{"formula": "AlGa2ScN4", "sg": "No. 6", "xc": "PBEsol", "remark": "doubtful", "hole effective mass (harmonic mean over directions) [mₑ]": 0.588}
{"formula": "YIn2BN4", "sg": "Cm", "case": "at 6 GPa", "xc": "PBEsol", "remark": "doubtful", "hole effective mass (harmonic mean over directions) [mₑ]": 0.844}
{"formula": "Ba2CsPCl2", "sg": "No. 187", "xc": "LAK", "remark": "doubtful", "hole effective mass (harmonic mean over directions) [mₑ]": 3.880}
{"formula": "Sn4SSe3", "sg": "No. 6", "xc": "PBE", "remark": "doubtful", "hole effective mass (harmonic mean over directions) [mₑ]": 0.392}
{"formula": "TiHfPb2O6", "sg": "No. 99", "xc": "PBEsol", "hole effective mass (harmonic mean over directions) [mₑ]": 0.511, "modulus of rigidity (Hill average) [GPa]": 51.57, "Young's modulus (Voigt–Reuss–Hill average) [GPa]": 136.7, "elastic stiffness constant C11 [GPa]": 266.7, "elastic stiffness constant C12 [GPa]": 92.08}
{"formula": "6H-carborundum", "case": "(0001) plane strained biaxially by +1.5%, remaining dimensions unchanged", "xc": "PBE", "hole effective mass (harmonic mean over directions) [mₑ]": 0.520, "strain-induced change in total energy [meV atom⁻¹]": 8.286, "average in-plane normal stress (+ tensile, − compressive) [GPa]": 8.245, "measured": "unstrained SiC (6H, P63mc): hole mass = 1 m_e (single overall value)"}
{"formula": "TiSO5", "sg": "No. 62", "case": "+0.8% (001) biaxial strain", "xc": "PBEsol", "remark": "doubtful", "hole effective mass (harmonic mean over directions) [mₑ]": 1.614}
{"formula": "ZrHf2S6", "case": "2D sheet, in-plane εxx = εyy = +1%", "xc": "PBEsol", "hole effective mass (harmonic mean over directions) [mₑ]": 0.243, "strain-induced change in total energy [meV atom⁻¹]": 2.087, "average in-plane stress σ2D (+ tensile, − compressive) [N/m]": 0.939}
{"formula": "PtSnS2Se2", "sg": "No. 10", "xc": "PBE+D3(BJ)", "remark": "doubtful: the gap is so narrow that the bands may be inverted", "hole effective mass (harmonic mean over directions) [mₑ]": 0.275}
{"formula": "CsNaGeH6", "sg": "No. 216", "xc": "PBEsol", "hole effective mass (harmonic mean over directions) [mₑ]": 1.145, "modulus of rigidity (Hill average) [GPa]": 11.26, "Young's modulus (Voigt–Reuss–Hill average) [GPa]": 28.67, "elastic stiffness constant C11 [GPa]": 31.75, "elastic stiffness constant C12 [GPa]": 15.67}
{"formula": "Ge5SnN8", "sg": "No. 6", "case": "-0.5% (100) biaxial strain", "xc": "PBEsol", "remark": "doubtful", "hole effective mass (harmonic mean over directions) [mₑ]": 4.275}
{"formula": "Cs2PbF6", "sg": "Fm-3m", "xc": "PBE+D3", "remark": "doubtful", "hole effective mass (harmonic mean over directions) [mₑ]": 7.569}
{"formula": "Ga2In3P3As2", "sg": "No. 44", "case": "-0.75% (010) biaxial strain", "xc": "LDA", "hole effective mass (harmonic mean over directions) [mₑ]": 0.087, "strain-induced change in total energy [meV atom⁻¹]": 1.205, "average in-plane normal stress (+ tensile, − compressive) [GPa]": -1.097}
{"formula": "ScBN2", "sg": "No. 156", "xc": "rSCAN", "hole effective mass (harmonic mean over directions) [mₑ]": 1.168}
{"formula": "HgCd4S5", "sg": "No. 160", "xc": "PW91", "hole effective mass (harmonic mean over directions) [mₑ]": 0.251}
{"formula": "paraelectric lithium metaniobate", "case": "pressurized to 4 GPa", "xc": "PBEsol", "remark": "doubtful", "hole effective mass (harmonic mean over directions) [mₑ]": 1.706}